Computed values

We ran HSE06 on r²SCAN+rVV10 geometries on Ge-doped layered hexagonal GaN with charge-compensating cation vacancies (Ge on 12.5%, vacancies on 4.17% of cation sites), layers held flat (zero external stress, random alloy modelled by one Ga₄₀Ge₆N₄₈ SQS) (remark: this method missed its lab check) and found that its theoretical electronic band gap (counting any defect levels) is 2.51 eV. We ran transition-state theory on HSE06-D3(BJ)//r²SCAN+rVV10 on the reaction Mo(CO)6 → MoC6O6(NH2)* (in which the surface's Si-N bond parts, with what it took from the surface in brackets) at a full inhibitor layer of butanal (bound by butanal → C4H8O*; 0.9 per nm²) on a-Si₃N₄ with an areal density of 4.3 per nm² for NH₂ and 4.3 per nm² for NH (lateral cell area 1.16 nm², under 10 Pa of gas) (remark: not checked against measurements; from a constrained structure, not a true saddle; its edge-sharing tetrahedra may be unusually reactive; one patch of a glass that a learned potential made; the slab has a lower form; with estimated vibrations) and found that its common logarithm of the forward reaction rate coefficient (per second, from the adsorbed state) at 250 °C is -1.7.